DFT results

In4TeSeS2 (Pm, no. 6), atomically thin sheet, number of layers: 2 / DFT (LDA) (remark: doubtful) / IP 6.04 eV
rhombohedral molybdenum(IV) sulfide, atomically thin sheet, number of layers: 2 / r2SCAN+rVV10 (remark: doubtful) / electron affinity 4.33 eV; vs experimental value: MoS2 (P63/mmc): electron affinity 4 eV
Ni4Mn3Al (Im-3m, no. 229) / DFT-PBEsol / magnetic moment 1.60 μ_B/atom
HfTi4N5 (C2/m, no. 12) / DFT-PBE / lattice constant a 10.12 Å / lattice parameter b 3.058 Å / c-axis length 7.476 Å